Computed values

Task: estimate the HSE06-D3(BJ)//r²SCAN+rVV10 with a ωB97M-V cluster correction result for the reaction C (second layer) + Si (top layer) → C (top layer) + Si (second layer) (direct exchange between the top two layers; the two bonded atoms swap places directly, with no adatom or vacancy to help) on Si(001)-2x1:H (2.36 nm² cell) (remark: not checked against measurements).
Answer: reaction energy ΔE -0.38 eV

Task: estimate the RPBE//rev-vdW-DF2 result for Al(C2H5)(CH3)* → Al(CH3)* + C2H5* on Al-terminated Al3Ti(110) (remark: this method puts whole depositions too far uphill).
Answer: reaction energy for separately adsorbed reactants and products -0.07 eV

Q: What does RPBE on rescaled r²SCAN geometries give for a freestanding 1.19-nm-thick (10-10)-oriented thin film of Os (P6_3/mmc, No. 194) (10 atomic layers, both faces Os-terminated and cut 0.79 Å above the next layer) (remark: this method missed its lab check on elements' work functions)?
A: The work function is 4.93 eV.

Q: What does HSE06 on r²SCAN geometries give for a Ga atom (bonded to 4 O; 3.42 Å from the defect) at interstitial H (charge -1; as H on metal; nearest metals Ga at 1.6 Å, In at 2.7 Å, Ga at 2.7 Å, Ga at 2.9 Å and Zn at 2.9 Å) in low-density a-InGaZnO4 model with ρ = 5.24 g·cm⁻³ (remark: such values missed their lab check; a learned potential made the glass; usually not the lowest form at this charge)?
A: The NQCC C_Q for Ga-71 is -7.9 MHz.

Q: What does PBE0-D3(BJ)/SMD//B3LYP-D4 give for the aqueous cleavage of the Si-H bond of Si(SiH3)(NH2)(OH)-H (a cluster model of silicon with nitrogen) by HF2⁻ (3 further explicit waters, etchant at 1 mol/L, associative path) (remark: this method missed its lab check; probably overstates the barrier, as another protonated group would leave first)?
A: The activation free energy at 25 °C (largest rise from the reactants or any earlier minimum) is 76.7 kJ/mol and the log10(k_Eyring/s⁻¹) per bond at 25 °C with 1 mol/L etchant is -0.7.

Task: estimate the r²SCAN+rVV10 result for a 4-atom Ta cluster on α-cristobalite SiO2(101) at 4.9 F nm⁻² (lowest form found, unreacted with the surface) (remark: this method missed its lab check; rests on an intact structure that is metastable against reacting with the surface).
Answer: cluster binding energy per atom vs. separated adatoms on the surface (positive = bound) 4.29 eV, dissociation energy for loss of one atom as an isolated adatom 5.98 eV, energy per atom relative to the bulk metal 3.79 eV, per-atom atomisation energy of the adsorbed cluster into gas-phase atoms, leaving the clean slab 4.51 eV and binding energy relative to separate adsorbed clusters of 2 and 2 atoms (positive if bound) 6.07 eV

Task: estimate the rev-vdW-DF2 result for Bi substitutional at the Se site of freestanding single-layer 2H-MoSe2 (remark: a lower bound, as the guest's own compounds aren't counted; not checked against measurements).
Answer: E_form (neutral, Mo-rich, solid Bi reservoir) 1.24 eV and E_form (neutral, Se-rich, solid Bi reservoir) 2.17 eV

Task: estimate the r²SCAN+rVV10 result for charge-compensated Y-doped tetragonal ZrO2 (P42/nmc) with Y on 6.25% of cation sites and vacancies on 1.56% of O sites (clamped to the polar phase's (001) plane at 0% biaxial strain, in its own lowest orientation, one quasi-random Zr30Y2O63 cell).
Answer: average Bader charge per Y atom 2.26 e, average Bader charge per Zr atom 2.69 e and average Bader charge per O atom -1.35 e

Task: estimate the r²SCAN result for Ar_i in Rh (Fm-3m, No. 225) (most stable site, Ar next to 4 Rh) (remark: rough, from a coarse k-mesh).
Answer: V_rel 26.2 Å³

Q: What does r²SCAN+rVV10 give for HfF4 on Mo(110) with one threefold-hollow O per two surface Mo atoms in a (2×1) arrangement (coverage 0.89 per nm², intact)?
A: The substrate deformation energy E_def,sub is 0.27 eV, the deformation energy of the adsorbate is 0.75 eV, the interaction energy between the deformed adsorbate and the deformed surface is -2.96 eV, the nonlocal dispersion contribution to the adsorption energy is -0.42 eV, the adsorption-induced change in zero-point energy is 0.02 eV and the highest-frequency harmonic mode of the adsorbate is 676 1/cm.

Q: What does scalar-relativistic Hartree-Fock give for an isolated pair of neutral Tc and Bi atoms (lowest electronic state found, spin-unrestricted) (remark: unlike r2SCAN's)?
A: The N↑ − N↓ at 0.5 Å separation is 2, the N↑ − N↓ at 1.3 Å separation is 2, the N↑ − N↓ at 1.4 Å separation is 4, the N↑ − N↓ at 1.5 Å separation is 6, the N↑ − N↓ at 1.6 Å separation is 6 and the N↑ − N↓ at 1.8 Å separation is 6.

Q: What does r²SCAN give for an O atom (neighbours In at 2.12 Å (which has 5 O), In at 2.18 Å (6 O), In at 2.26 Å (6 O); 2.78 Å from the defect) at interstitial H (charge -1; as H on metal; nearest metals In at 1.9 Å, In at 2.3 Å, In at 2.9 Å, Ga at 3.1 Å and Ga at 3.4 Å) in non-crystalline In–Ga–Zn oxide with [In]:[Ga]:[Zn] = 10:1:1 (remark: not checked against measurements; a learned potential made the glass; usually not the lowest form at this charge; without the cell's charged background, about 0.2 eV higher per unit of positive charge; with the core hole its sign may differ)?
A: The initial-state O 1s core-level binding energy shift relative to the O average in the defect-free film is -0.25 eV and the initial-state ΔBE(O 1s) vs. the same atom without the defect is -0.25 eV.